Simulation summary

We ran r2SCAN+rVV10 on the (10-1) surface of (C2H6)(CH4)(HCl)2(PCl2F) (P1) and found that its surface energy is 0.08 J/m². We ran r2SCAN on WTcSiP(112) (Pmm2, No. 25) and found that its surface energy is 2.32 J/m². We ran r2SCAN+rVV10 on the (010) surface of K2PrSbS4 (Cm) and found that its surface energy is 0.61 J/m². When Mg4SiAs(110) (Cmmm, No. 65) is calculated with r2SCAN (remark: perhaps lowered by a distortion), the surface energy is 0.40 J/m². We ran r2SCAN on KLuO2(10-14) (R-3m, No. 166) and found that its surface energy is 0.70 J/m². When InSb3Te6(201) (P2_1/m, No. 11) is calculated with r2SCAN+rVV10 (remark: may be polar), the surface energy is 0.28 J/m². When Cu3ScS4(110) (I-42m, No. 121) is calculated with r2SCAN, the surface energy is 0.46 J/m². We ran r2SCAN+rVV10 on Na2InGaSn4(130) (P2_1, No. 4) (remark: may be polar) and found that its surface energy is 0.67 J/m². We ran r2SCAN+rVV10 on the (0001) surface plane of cesium hexafluorotantalate(V) (R-3, No. 148) and found that its surface energy is 0.25 J/m². We ran r2SCAN on Mn2Al9C5N(0001) (P3m1, No. 156) (remark: perhaps lowered by a distortion) and found that its surface energy is 1.00 J/m². When Mg5Tl2Ga(301) (I4/mcm, No. 140) is calculated with r2SCAN, the surface energy is 0.62 J/m². When Be2GeS4(211) (I-4, No. 82) is calculated with r2SCAN+rVV10 (remark: may be polar), the surface energy is 0.92 J/m².